{"compound": "the reaction Ru(EtCp)2* + O* → Ru(cyclo[C(CHCH3)CHCHCHCH])(EtCp)* + OH* on Ru(0001)", "method": "harmonic transition-state theory on rev-vdW-DF2", "remark": "this method missed its lab check on barriers; an adsorbate's ring lies on the surface, and has nearly left its metal; no saddle, and the path may rise further", "log10 of the backward rate constant in s⁻¹ (300 °C, per site at unit coverages)": -10.5}
{"compound": "the reaction Rh(Cp)* → Rh(cyclo[CCHCHCHCH])* + H* on Rh(100)", "method": "harmonic transition-state theory on RPBE//rev-vdW-DF2", "remark": "an adsorbate's ring lies on the surface, and has nearly left its metal", "log10 of the backward rate constant in s⁻¹ (300 °C, per site at unit coverages)": 5.4}
{"compound": "the reaction Si3H8* → SiH3SiH2* + SiH3* on Ni/Si-terminated NiSi(111) precovered with 1.9 acac per nm²", "system": "1.54 nm² cell, acac: acetylacetonate", "method": "harmonic transition-state theory on optB88-vdW//rev-vdW-DF2", "remark": "the same calculation in rev-vdW-DF2 missed its lab check on clean surfaces' barriers; the surface itself rearranges; only an estimate, as no saddle converged", "log10 of the backward rate constant in s⁻¹ (300 °C, per site at unit coverages)": -7.8, "log10 of the reaction probability per collision from the gas (300 °C, if the layer doesn't block it)": -10.3}
{"compound": "the reaction Ir(C2H4)2(Cp)* → Ir(C2H4)2* + (Cp)* on Ir(211)", "method": "harmonic transition-state theory on r2SCAN+rVV10//rev-vdW-DF2", "remark": "the same calculation in rev-vdW-DF2 missed its lab check on barriers; the saddle has no imaginary mode on a rigid slab; it probably has a faster way to split", "log10 of the backward rate constant in s⁻¹ (300 °C, per site at unit coverages)": 5.4}
{"compound": "the reaction CH3CH2I* → CH3CHI* + H* on Mo(110) precovered with 2.3 acac per nm²", "system": "1.75 nm² cell, acac: acetylacetonate", "method": "harmonic transition-state theory on rev-vdW-DF2", "remark": "this method missed its lab check on clean surfaces' barriers; an adsorbed state may be short-lived; the layer has a lower arrangement that the search missed", "log10 of the backward rate constant in s⁻¹ (300 °C, per site at unit coverages)": 5.4}
{"compound": "CH2CHCHC* → CHCHCHC* + H* on θ-CuAl2(101) (Al/Cu-terminated)", "method": "harmonic transition-state theory on r2SCAN+rVV10//rev-vdW-DF2", "remark": "the same calculation in rev-vdW-DF2 missed its lab check on barriers", "log10 of the backward rate constant in s⁻¹ (300 °C, per site at unit coverages)": 5.8}
{"compound": "SiClI2* → SiI2* + Cl* on C49 TiSi2(021) (Si-terminated, a < c < b setting)", "method": "harmonic transition-state theory on rev-vdW-DF2", "remark": "this method missed its lab check on barriers; an adsorbate has partly split; the surface itself rearranges", "log10 of the backward rate constant in s⁻¹ (300 °C, per site at unit coverages)": 4.4}